Calculated properties

La2BiTe (11-20) (R-3m, No. 166) (9.2 Å thick film) was studied in optB88-vdW, where its work function equals 3.40 eV.
The (100) surface of Mn4RhCo3 (I4/mmm) (6.1 Å film) was studied in AM05, where its work function equals 4.60 eV.
HfRuFeGa (110) (F-43m, No. 216) (8.6 Å thick film) was studied in PBEsol, where its work function equals 4.48 eV.
Within LDA, NbNiSi (100) (P4/nmm, No. 129) (3.5 Å thick film) is found to have a work function of 4.52 eV.
La2Ni (110) (C2/m, No. 12) (7.0 Å thick film) was studied in BLYP (remark: doubtful: the cells may differ in a second way, such as a distortion that only some of them made, so their differences needn't come from the stated change), where its work function equals 1.34 eV.
Within HSE06, lead at the indium position in a sheet of InSbSe3 (with 25% lead) (remark: doubtful) is found to have a work function of 5.57 eV.
Within HSE06, V10Co (100) (C2/m, No. 12) (10.4 Å thick film) is found to have a work function of 3.57 eV.
Ti3Ru2Pt (101) (P4/mmm, No. 123) (5.9 Å thick film) was studied in r2SCAN+rVV10+SOC, where its work function equals 3.87 eV.
Ta2Mo9 (100) (P-1, No. 2) (15.5 Å thick film) was studied in MVS, where its work function equals 4.05 eV.
The (10-10) surface of Pd7Cu4Ga (P-3m1) (7.3 Å film) was studied in r2SCAN, where its work function equals 4.94 eV.
The (100) surface of SrCa2Cu9 (C2/m) (4.2 Å film) was studied in optB88-vdW, where its work function equals 2.93 eV.
Within SOGGA, ordered Ba0.5Ca0.5Au (110) (P4/mmm, No. 123) (10.6 Å thick film) is found to have a work function of 2.55 eV.
Sc4AgZn5 (110) (P4/mmm, No. 123) (4.6 Å thick film) was studied in PBEsol, where its work function equals 3.86 eV.
Within HSE06, ZrTiAg (100) (P4/nmm, No. 129) (10.4 Å thick film) is found to have a work function of 3.45 eV.
Within vdW-DF2, YHfIr2 (110) (P4/mmm, No. 123) (4.5 Å thick film) is found to have a work function of 4.06 eV.
Sr2CaZn9 (100) (C2/m, No. 12) (13.5 Å thick film) was studied in r2SCAN+SOC, where its work function equals 2.85 eV.